hydroxylated monoclinic ZrO<sub>2</sub>(-111) surface (4.5 bridging OH/nm²), surface O atom (bonded to H and Zr; accepting an H bond from O; 0.4 Å above the adsorbate-free surface's top heavy atom) beside intact adsorbed 1,3-dimethylimidazol-2-ylidene, coverage 0.75 per nm²; r2SCAN+rVV10 (remark: a bond of the surface opens); O–H bond length 0.96 angstrom; O–Zr bond length 2.06 angstrom; acceptor···H separation in the H bond accepted from O–H 2.25 angstrom
hydroxylated wurtzite ZnO(0001), with 5.6 bridging OH per nm², surface O atom (bonded to H and Zn, and to Ga of the adsorbate; 0.6 Å above the adsorbate-free surface's top heavy atom) beside the adsorbed product of the step O-H* + GaCl3 → O-GaCl2* + HCl, coverage 0.92 per nm²; r2SCAN+rVV10 (remark: the slab has an unscreened polarization field; the product may have lower forms); O–H bond length 0.96 angstrom; O–Zn bond length 2.04 angstrom; O(surface)-Ga(adsorbate) bond distance 1.90 angstrom
(0001) face of low quartz (α-SiO<sub>2</sub>), terminated by geminal silanols at 9.7 per nm², O atom (in a molecule with no bond to the surface; bonded to H and C; accepting an H bond from O, donating an H bond to O) of intact adsorbed iPrOH, coverage 0.70 per nm²; r2SCAN+rVV10; O–H bond length 0.98 angstrom; O–C bond length 1.45 angstrom; acceptor···H separation in the H bond accepted from O–H 1.54 angstrom; H···O distance of the donated hydrogen bond 1.82 angstrom; height along the surface normal, measured from the adsorbate-free slab's topmost heavy atom 1.8 angstrom
bare monoclinic HfO2(-111), O atom (bonded to H and O; donating an H bond to O) of intact adsorbed H2O2, coverage 0.76 per nm²; r2SCAN+rVV10 (remark: at best metastable, as a reacted form is lower); O–H bond length 0.99 angstrom; oxygen–oxygen bond length 1.45 angstrom; H···O distance of the donated hydrogen bond 1.76 angstrom; height along the surface normal, measured from the adsorbate-free slab's topmost heavy atom 1.6 angstrom
hydroxylated α-Al2O3(0001), with 15.3 bridging OH per nm², surface O atom (bonded to H and 2 Al, and to W of the adsorbate; 0.1 Å above the adsorbate-free surface's top heavy atom) beside the adsorbed product of the step O-H* + O-WCl4* → (O)2WCl3* + HCl (earlier: WCl5 binds at O-H and loses Cl as HCl), coverage 0.73 per nm²; r2SCAN+rVV10 (remark: the product may have lower forms); O–H bond length 0.97 angstrom; smallest bond length d(O–Al) 1.90 angstrom; longest O-Al bond distance 2.11 angstrom; O(surface)-W(adsorbate) bond distance 2.19 angstrom